Calculated properties

crystal; space group; system; measured; functional; remark; result
TiRuO4; C2/m; -; -; PBEsol+DMFT; -; "maximum dynamically screened moment of a d shell in the paramagnetic state 1.548 Bohr magnetons; instantaneous d-shell moment (maximum over sites) 1.983 Bohr magnetons"
AuCl3; P21/c; +1.5% shear strain between [001] and [010]; -; LDA (VWN); -; calculated bandgap energy 1.1 eV
C14H8N2; P21; at 3 GPa; -; r2SCAN+rVV10; doubtful: this method may have relaxed the cell to another structure than the given one; calculated bandgap energy 2.3 eV
Ag3PO4; P-43n; +2.25% biaxial strain in the (001) plane, other dimensions held; unstrained Ag3PO4 (cubic H2_1, P-43n): refractive index 1.975 (at 589 nm); PBE0; -; "onset of the high-absorption region (α ≥ 10/μm) 5.294 eV; spectral reflectance at 589 nm 8.962 %; refractive index n (λ = 589 nm) 1.855; 589 nm extinction coefficient 0.000; refractive index n (λ = 193 nm) 2.214; 193 nm extinction coefficient 0.312"
WMo3S6Se2; Imm2; -; -; rev-vdW-DF2; -; hole effective mass (harmonic mean over directions) 0.816 m₀
C6H2B2Cl2O4; P-1; -; -; r2SCAN+D4; doubtful; CBM effective mass 2.54 m₀
K2PtC6N6; P-31m; -; -; HSE; -; calculated Eg^dir 7.303 eV
UPtSn; P-62m; +0.5% uniaxial strain along [1-100]; -; HSE; -; net magnetic moment μ 1.0 μB/atom